DFT results

La5O2NS4 [No. 12] | r2SCAN | average Bader volume per La atom: 20.6 Å3 | average Bader volume per O atom: 14.4 Å3 | average Bader volume per N atom: 18.4 Å3 | average Bader volume per S atom: 29.1 Å3